{"formula": "iridium dioxide (IrO₂)", "sg": "Fm3̄m, cubic", "case": "with the lattice vectors of HfO₂", "xc": "revPBE", "net moment [μB/atom]": 0.0}
{"formula": "Ba2TiVS6", "sg": "P-3m1", "case": "+1% biaxial strain in the (0001) plane", "xc": "DFT-PBEsol", "remark": "doubtful", "density of states within about 0.2 eV of the Fermi level [states/eV per atom]": 0.352, "spin polarisation near the Fermi level [%]": 43.00}
{"formula": "Zn3Cu5O8", "sg": "P4mm", "xc": "PBE+D3(BJ)", "remark": "doubtful", "density of states within about 0.4 eV of the Fermi level [states/eV per atom]": 0.349, "spin polarisation near the Fermi level [%]": -6.30}
{"formula": "intermetallic Re₂Ag", "sg": "Cmmm, orthorhombic", "xc": "TPSS", "remark": "doubtful: it includes the strain energy of another functional's geometry", "energy of formation [eV/atom]": 0.6}
{"formula": "cobalt monogermanide (CoGe)", "sg": "R3̄m, rhombohedral", "xc": "DFT-PBEsol", "volume [Å³/atom]": 12}
{"formula": "ordered GeS₀.₅Se₁.₅", "sg": "C2, monoclinic", "xc": "DFT-PBE", "volume [Å³/atom]": 29}
{"formula": "Br₄NaSb", "case": "isolated sheet", "xc": "AM05", "calculated smallest direct gap [eV]": 2.175}
{"formula": "Hf2Rh", "sg": "I4/mcm", "xc": "BLYP", "volume [Å³/atom]": 20}
{"formula": "tungsten telluride (WTe₂)", "case": "isolated sheet", "xc": "DFT (LDA)", "calculated band gap [eV]": 1.2}
{"formula": "palladium niobium selenide (Pd₃Nb₂Se₈)", "sg": "Pbam, orthorhombic", "xc": "DFT-PBEsol", "mean electron mass [m_e]": 0.48}
{"formula": "divanadium pentasulfide (V₂S₅)", "sg": "Cmmm, orthorhombic", "case": "pressurized to 0.5 GPa", "xc": "DFT (LDA)", "remark": "doubtful", "volume [Å³/atom]": 20}
{"formula": "WSSe", "sg": "P3m1", "xc": "PET-OMAD-S+D3(BJ) (machine-learned potential)", "energy of formation [eV/atom]": -0.8}
{"formula": "CuH₂NaS₂", "sg": "Pccm, orthorhombic", "case": "+1% equibiaxial strain in (010), other strain components zero", "xc": "DFT-PBE", "remark": "doubtful", "hole mass (harmonic mean over directions) [m_e]": 1.607}
{"formula": "intermetallic YSn₃", "sg": "Fm3̄m, cubic", "case": "with the lattice vectors of YCd₃", "xc": "WC", "calculated band gap [eV]": 0.0}
{"formula": "ordered WS₁.₅Se₀.₅", "sg": "P3m1, trigonal", "case": "ε_biax = -1.2% in the (0001) plane", "xc": "GFN1-xTB (tight binding)", "calculated smallest direct gap [eV]": 1.903}
{"formula": "BInN₂", "sg": "R3m, rhombohedral", "xc": "DFT-PBEsol", "mean electron mass [m_e]": 0.17}
{"formula": "MoSTe", "sg": "R3m, rhombohedral", "case": "ε_biax = -1.2% in the (0001) plane", "xc": "GW (G0W0 from PBEsol)", "calculated band gap [eV]": 0.7}
{"formula": "tungsten(IV) selenide (WSe₂)", "case": "isolated sheet, both in-plane lattice constants changed by +1%", "xc": "DFT-PBEsol", "energy relative to the unstrained cell [meV/atom]": 2.560, "mean in-plane stress, positive in tension [N/m]": 1.458}
{"formula": "lanthanum titanium oxide (La₃TiO₆)", "sg": "P3m1, trigonal", "xc": "DFT-PBE", "density of states within about 0.2 eV of the Fermi level [states/eV per atom]": 0.267, "spin polarisation near the Fermi level [%]": 99.99, "largest spin moment on one atom [μB]": 0.859}
{"formula": "intermetallic MnCu₇Bi₄", "sg": "Amm2, orthorhombic", "xc": "DFT-PBEsol", "remark": "doubtful: it includes the strain energy of another functional's geometry", "energy of formation [eV/atom]": 0.1}
{"formula": "YAl3In2N6", "sg": "P3m1", "xc": "DFT-PBE", "hole mass (harmonic mean over directions) [m_e]": 0.648}
{"formula": "ordered Ge₀.₅Si₀.₅O₂", "sg": "P6₃, hexagonal", "case": "ε_biax = -1% in the (0001) plane", "xc": "DFT-PBE", "strain normal to the (0001) plane [%]": 0.301}
{"formula": "body-centered cubic niobium metal", "xc": "GFN1-xTB (tight binding)", "energy relative to the fcc structure [meV/atom]": -156.6}
{"formula": "hafnium zirconium titanium nitride (Hf₂ZrTi₂N₅)", "sg": "R3̄m, rhombohedral", "case": "ε_[0001] = +1.5%, uniaxial", "xc": "DFT-r2SCAN", "density of states within about 0.2 eV of the Fermi level [states/eV per atom]": 0.389}